At the DFT (r2SCAN) level, an O atom (bonded to 3 In and 1 Zn; 3.45 Å from the defect) at an O vacancy (charge 0; the missing O was bonded to 2 In, 1 Ga and 1 Zn; nearest metals Ga at 1.3 Å, In at 2.0 Å, In at 2.4 Å, Zn at 2.5 Å and In at 3.5 Å) in amorphous oxide with a metal composition of In:Ga:Zn = 4:1:1 (remark: not checked against measurements; a learned potential made the glass; with the core hole its sign may differ) shows an O 1s binding energy shift in the initial-state approximation, relative to the O mean in the pristine film of 0.41 eV and an O 1s binding energy shift without final-state effects, relative to the same atom in the absence of the defect of -0.18 eV.
At the DFT (r2SCAN) level, an O atom (bonded to 4 Zn; 3.26 Å from the defect) at an O vacancy (charge 0; the missing O was bonded to 2 Ga and 2 Zn; nearest metals Zn at 1.7 Å, Ga at 1.8 Å, Ga at 1.8 Å, Zn at 2.6 Å and Zn at 3.1 Å) in amorphous gallium-zinc oxide (1:1 Ga:Zn) (remark: not checked against measurements; a learned potential made the glass; with the core hole its sign may differ) shows an O 1s binding energy shift in the initial-state approximation, relative to the O mean in the pristine film of 0.31 eV and an O 1s binding energy shift without final-state effects, relative to the same atom in the absence of the defect of 0.19 eV.
According to DFT (r2SCAN), an O atom (bonded to 3 In and 1 Zn; 3.15 Å from the defect) at an O vacancy holding one H (charge +1; as H on metal; the missing O was bonded to 1 In and 3 Zn; nearest metals Zn at 1.8 Å, In at 2.1 Å, Zn at 2.4 Å, Zn at 2.4 Å and In at 3.6 Å) in amorphous In-Ga-Zn oxide (In:Ga:Zn = 5:1:6) (remark: not checked against measurements; a learned potential made the glass; without the cell's charged background, about 0.2 eV higher per unit of positive charge; with the core hole its sign may differ) has an O 1s binding energy shift in the initial-state approximation, relative to the O mean in the pristine film of 0.48 eV and an O 1s binding energy shift without final-state effects, relative to the same atom in the absence of the defect of 0.07 eV.
At the DFT (r2SCAN) level, an O atom (bonded to 1 In, 1 Ga and 2 Zn; 3.25 Å from the defect) at an O vacancy holding two H (charge 0; as one H on metal and a hydroxyl; the missing O was bonded to 3 In; nearest metals In at 2.0 Å, In at 2.1 Å, In at 2.3 Å, Zn at 3.0 Å and Zn at 3.2 Å) in a-InGaZnO4 (remark: not checked against measurements; a learned potential made the glass; it may ionize in a larger cell; includes a lasting rearrangement of the glass; with the core hole its sign may differ) shows an O 1s binding energy shift in the initial-state approximation, relative to the O mean in the pristine film of -0.13 eV and an O 1s binding energy shift without final-state effects, relative to the same atom in the absence of the defect of -0.52 eV.